r2SCAN run on LiMgPdGa (space group F-43m) finished: net magnetic moment μ = 0.00 μB/atom
the study of a defect (r2SCAN+rVV10, against HSE06's band edges, with one trapped carrier's self-interaction removed) run on Zn2TeSe (space group P-4m2), point defect Sb_{Te} finished: defect formation energy E_f (EF at midgap, most favorable chemical potentials) = 0.56 eV
PBEsol run on Hf4NbN5 (space group I4/m), compare: mixture finished: PBEsol equilibrium volume = 11.24 Å³/atom, E_f (PBEsol) = -1.749 eV per atom
r2SCAN run on Fe3Ga2 (space group R-3m), (10-11) surface finished: electron work function = 4.41 eV
r2SCAN run on YGa3N4 (space group Cm) finished: ΔEf = -0.75 eV per atom
r2SCAN run on SmNb2N4 (111) (space group Pnma) (remark: 4f levels left out) finished: ionization potential = 3.67 eV
the study of doping limits (r2SCAN, against HSE06's band edges) run on Cu2InGaSe4 (space group I-42m) finished: n-type doping limit below the CBM = -0.10 eV, EF − EV at the p-type doping limit = -0.24 eV
r2SCAN run on La3Ga (space group Pm-3m) finished: calculated density = 6.72 g/cc, energy above the convex hull of competing phases = 72 meV per atom, cohesive energy = 3.97 eV per atom, DOS at the Fermi level = 1.40 per eV per atom
r2SCANh run on Mg32C15Sb (space group Im-3m) finished: calculated density = 2.69 g/cc, energy above the convex hull of competing phases = 221 meV per atom
r2SCAN+rVV10 run on Li2CaTiO4 (space group I-42m) finished: G = 38 GPa, Young's modulus = 100 GPa
G0W0@r2SCAN run on BaLaH5 (space group I4_1md) finished: calculated G0W0 band gap = 3.03 eV
the study of a defect (r2SCAN, against HSE06's band edges) run on K2Zn2O3 (space group P2_1/c), point defect Na_{i} finished: defect formation energy E_f (EF at midgap, most favorable chemical potentials) = 0.81 eV, interstitial E_f at EF = Eg/2 (elemental chemical potential) = 0.29 eV
HSEsol run on YSc3O6 (space group Ia-3) finished: ΔEf = -3.80 eV per atom
r2SCAN run on Y3RhGa3 (space group Cmcm), point defect V_{Ga}^{0}, Ga-rich finished: energy of formation = 1.59 eV
r2SCAN run on Ti11O14 (space group C2/m), (10-1) surface finished: surface energy σ = 1.11 J/m²
r2SCAN run on GeSeS (space group P2_1/c) finished: B0 = 9 GPa
RPBE against the same mixture relaxed again run on TaGe2 (space group P6222), compare: mixture finished: RPBE reaction energy for formation from the competing phases = -1 meV per atom
RPBE run on Y6Ni2Pt (0001) (space group P-62m) finished: H adsorption energy (RPBE) = -1.08 eV, S adsorption energy (RPBE) = -3.546 eV, RPBE adsorption energy difference E_ads(H) − E_ads(S) = 2.46 eV
r2SCAN run on Ti3Ga4 (space group I4/mmm) finished: B0 = 120 GPa
HSE06 run on MgVO2 (space group R-3m) finished: calculated lowest direct bandgap = 3.46 eV, calculated density = 4.65 g/cc, energy above the convex hull of competing phases = -7 meV per atom
RPBE run on SrPt5Si2 (space group Immm) finished: E_ads of CO (RPBE) = -1.599 eV
band alignment in G0W0 (on r2SCAN's bands) run on HgCd4S5 (11-20) (space group R3m) finished: quasiparticle ionisation energy (IE) from G_0W_0 = 6.88 eV, one-shot GW electron affinity at the most stable facet = 5.22 eV
r2SCAN run on Zr2GaSi (space group Amm2) finished: net magnetic moment μ = 0.00 μB/atom
r2SCAN run on Na6PdSi2 (space group R-3m) finished: calculated density = 2.31 g/cc, energy above the convex hull of competing phases = 86 meV per atom, cohesive energy = 2.29 eV per atom, DOS at the Fermi level = 0.27 per eV per atom